Computed values

[transition-state theory on ωB97M-V//r²SCAN+rVV10] amorphous SiO2 with 4.1 OH per nm², reaction Ru(tmm)(CO)3 → Ru(tmm)(CO)2* + CO (Ru(tmm)(CO)3 = tricarbonyl(trimethylenemethane)ruthenium) at a full inhibitor layer of butanoic acid (bound by nPrCOOH + OH* → C4H7O2* + H2O; 3.4 per nm²), 1.45 nm² cell, gas at 10 Pa (remark: not checked against measurements; one patch of a glass that a learned potential made; the separated products may be too high; the slab has a lower form; with estimated vibrations): Arrhenius activation energy of desorption of the gaseous product (250 °C) = 0.30 eV, log10 of the rate constant of desorption of the gaseous product in s⁻¹ (250 °C) = 12.2
[r²SCAN-D4//ωB97X-D3(BJ)] Hf(OH)3 → Hf(OH)2 + OH (gas phase) (remark: not checked against measurements): bond dissociation energy at 0 K = 5.86 eV
[transition-state theory on ωB97M(2)//PBE0-D3(BJ)] gas-phase reaction AlH2(SMe) → AlH + MeSH (remark: not checked against measurements; the program warned about an electronic state): log10 of the high-pressure rate constant in s⁻¹ (200 °C) = -16.9, log10 of the high-pressure rate constant in s⁻¹ (300 °C) = -11.6, log10 of the high-pressure rate constant in s⁻¹ (400 °C) = -7.8
[rev-vdW-DF2 on r²SCAN+rVV10 geometries] amorphous H12Si108 (a-Si:H, 10 at.% H), one N2 molecule, at the bottleneck of one cell, 16-membered Si ring, centered 1.34 Å from the nearest atom of the unperturbed glass, shortest contact N–H 2.07 Å (remark: not checked against measurements; a learned potential made the glass; for the intact gas, which may also react with the glass): barrier to permeation (highest point of the easiest path through the glass, relative to the free gas) = 1.67 eV, barrier to diffusion (highest point of the easiest path through the glass, relative to the lowest site) = 1.51 eV
[DFT (LDA)] bilayer of PtSSe (S-Pt-Se from the bottom) on H-MoTe2 sliding from AbA BaC to AbA CbA stacking, stacking sequence read from the bottom up, capital letters denote anions, lattice-matched by strain (remark: not checked against measurements): lattice constant = 3.526 Å, change in the electrostatic potential step (vacuum above minus below) = -183.9 mV, switchable 2D polarization (half the magnitude of the change in the vertical dipole per area) = 0.814 pC/m, sliding barrier (out of AbA CbA stacking) = 33.63 meV per unit cell, sliding barrier per area (out of AbA CbA stacking) = 3.123 meV/Å², sliding barrier (out of AbA BaC stacking) = 29.39 meV per unit cell
[r²SCAN+rVV10//rev-vdW-DF2] CH4 adsorbed on Al-terminated RuAl(100) precovered with 5.6 CH3 per nm², 1.07 nm² cell (remark: the same calculation in rev-vdW-DF2 missed its lab check on clean surfaces): adsorption energy (negative if bound) = -0.16 eV, change in adsorption energy from the clean surface (positive if weaker) = -0.03 eV
[r²SCAN + transition-state theory with a kT/h prefactor] O vacancy near where Al2O3 meets the cation-terminated (001) face of In0.5Ga0.5As, 5.8 Å into the amorphous Al2O3 from interface 1, the upper cation-terminated (001) face of In0.5Ga0.5As against Al2O3, total charge +1, reaction: H in the O vacancy → the vacancy + H on a nearby anion (remark: one path at one site in one model; not checked against measurements): log10 of the zero-point-corrected forward rate per second (at 125 °C) = -17.3, log10 of the zero-point-corrected forward rate per second (at 400 °C) = -4.7
[DFT (r2SCAN)] one F atom replacing one O atom in amorphous In-Ga oxide (In:Ga atomic ratio 3:1), where the host O had bonds of 1.85 Å to Ga and 2.17, 2.31 and 2.32 Å to In, Fermi level at the bottom of the conduction band, with respect to 1/2 F2 and 1/2 O2 (remark: a learned potential made the glass; not checked against measurements; one site in one model): formation energy (charge +1) = -0.82 eV
[B2GP-PLYP-D3(BJ)//ωB97X-D3(BJ)] PH2(SH) → PH2 + SH (gas phase) (remark: not checked against measurements): bond dissociation energy at 0 K = 2.71 eV
[PW6B95-D3(BJ)//ωB97X-D3(BJ)] gas-phase ligand exchange Ir(acac)(CO)2 + Si2H6 → IrH(CO)2 + CH3C(O)CHC(CH3)OSiH2SiH3, acac: acetylacetonate (remark: not checked against measurements): transition-state enthalpy at 298 K (relative to the separated reactants, singlet path, step 2 of 2) = 93.2 kJ/mol
[harmonic transition-state theory on r²SCAN+rVV10//rev-vdW-DF2] *MoF3 → *MoF2 + *F on Mo5Si3(110) (Si-terminated) (remark: the same calculation in rev-vdW-DF2 missed its lab check on barriers): log10 of the forward rate constant in s⁻¹ (200 °C) = 11.1, log10 of the forward rate constant in s⁻¹ (300 °C) = 11.4, log10 of the forward rate constant in s⁻¹ (400 °C) = 11.7, log10 of the backward rate constant in s⁻¹ (300 °C, per site at unit coverages) = 7.9
[r²SCAN on r²SCAN+rVV10 geometries] hydroxyl-covered monoclinic HfO2(-111) with OH densities of 2.3 nm⁻² (terminal) and 2.3 nm⁻² (bridging), O atom (in C2H7HfO3; bonded to H and Hf) of the adsorbed product of the step O-Hf(OMe)3* + H2O → O-Hf(OH)(OMe)2* + MeOH (earlier: Hf(OMe)4 monomer binds at O-H and loses OMe as MeOH), surface coverage 0.76 nm⁻² (remark: the product may have lower forms): Bader charge of O (ground state) = -1.32 e, Bader charge of O (with the core hole, counting its charge) = -0.78 e, adsorbate's gain of Bader electrons with the core hole (which overstates the charge transfer) = 0.24
[scalar-relativistic LDA] isolated Re⁰–Pb⁰ atom pair, lowest state found, impact parameter b = 0, vs. E_cm (remark: not checked against measurements; lacks spin-orbit coupling, which matters here): distance of closest approach (at 1 eV) = 2.004 Å, distance of closest approach (at 3 eV) = 1.931 Å, distance of closest approach (at 10 eV) = 1.777 Å, distance of closest approach (at 30 eV) = 1.565 Å, distance of closest approach (at 100 eV) = 1.287 Å
[DFT (r2SCAN)] sulfur adsorption system on bcc molybdenum (211) with one adsorbed atom per cell, cell cross-section parallel to the surface: 146 Å² (remark: not checked against measurements): fraction of reflected electrons that keep their in-plane wavevector = 0.77, fraction of electrons reflected into another band = 0.25
[ωB97X-D3(BJ)] gaseous Ru(PF3)3⁺, doublet, cation of: tris(trifluorophosphine)ruthenium: zero-point energy = 0.914 eV
[CCSD(T)//ωB97X-D3(BJ)] gas-phase dissociative electron attachment e⁻ + ZnH(OiPr) → Zn(OiPr) + H⁻ (remark: not checked against measurements): thermochemical threshold energy at 0 K = 2.73 eV
[DFT (r2SCAN)] Al (space group Fm-3m), decohesion between adjacent (210) planes, cut across the 0.89 Å interlayer gap: rigid separation energy (at a rigid opening of 1.4 Å) = 1.561 J/m², rigid separation energy (at a rigid opening of 1.9 Å) = 1.900 J/m², rigid separation energy (at a rigid opening of 2.6 Å) = 2.185 J/m², rigid separation energy (at a rigid opening of 3.6 Å) = 2.366 J/m², rigid separation energy (rigidly separated, far apart) = 2.440 J/m²
[rev-vdW-DF2] CHNC(CH3)NC adsorbed on the Ni(111) surface (remark: this method missed its lab check): formation energy (against CH4(g), NH3(g) and H2(g)) = 5.11 eV
[harmonic transition-state theory on rev-vdW-DF2] the reaction IrF6* → IrF5* + F* on Si-terminated IrSi(011) (axes b < a < c) (remark: this method missed its lab check on barriers; it probably has a faster way to split; the saddle is mainly another motion than the bond's breaking): log10 of the forward rate constant in s⁻¹ (200 °C) = 11.0, log10 of the forward rate constant in s⁻¹ (300 °C) = 11.2, log10 of the forward rate constant in s⁻¹ (400 °C) = 11.4, log10 of the backward rate constant in s⁻¹ (300 °C, per site at unit coverages) = -12.0, log10 of the reaction probability per collision from the gas (300 °C) = 0.0
[LC-ωPBE-D3(BJ)/SMD//B3LYP-D4] aqueous oxidation of the Si-Si bond of Si(OSiH3)(SiH3)2-SiH3 (a cluster model of silicon under its native oxide) by peracetic acid, 3 additional explicit water molecules, 1 M etchant, stepwise oxidation (remark: this method missed its lab check; in ωB97M-V/SMD it lies below a neighboring minimum, so is no barrier from that side): Gibbs energy of the first transition state relative to the separated reactants (Si-O forms and 2 H transfers, 25 °C) = 71.8 kJ/mol
[r²SCAN+rVV10//rev-vdW-DF2] dissociation of adsorbed MoO(NH3)Cl into adsorbed MoO(NH3) and Cl on Mo/N-terminated β-Mo2N(001) (remark: this method puts whole depositions too far uphill): reaction energy (each species adsorbed separately) = 0.63 eV
[r²SCAN+rVV10] unsupported w-AlN(10-10) film (P6_3mc, 6 cation layers), double-sided adsorption, 4 H2O per side per (2×1) cell of 31 Å² (remark: not checked against measurements): mean bond length of NH bound to 3 cations (inside the film) = 1.89 Å, mean Bader charge of NH bound to 3 cations (inside the film) = -1.62 e, mean bond length of O bound to 3 cations (inside the film) = 1.81 Å, mean Bader charge of O bound to 3 cations (inside the film) = -1.69 e
[LAK ΔSCF on r²SCAN geometries] amorphous indium gallium zinc oxide with an atomic ratio of In:Ga:Zn = 4:2:3, O atom (of a hydroxyl; neighbours Zn at 1.93 Å (which has 4 O), Zn at 2.02 Å (5 O), Zn at 2.38 Å (5 O); H at 0.971 Å; 0.97 Å from the defect) at interstitial H (charge -1; as a hydroxyl; nearest metals Zn at 2.4 Å, Zn at 2.4 Å, Ga at 2.5 Å, Zn at 2.6 Å and Ga at 2.8 Å) (remark: a learned potential made the glass; it may ionize in a larger cell; metals trap two of the electrons, and in HSE06 such forms are almost never as stable as charge +1; without the cell's charged background, about 0.2 eV higher per unit of positive charge): core-level O 1s binding-energy shift (relative to its element's mean in the defect-free film) = 1.12 eV
[ωB97M-V//ωB97X-D3(BJ)] gas-phase dissociation CrO2HEt⁻ (rearranged) → Cr(O)HEt + O⁻ (remark: not checked against measurements; unsure, as CCSD(T) disagrees; the double hybrid and the other functionals disagree): dissociation energy at 0 K = 6.14 eV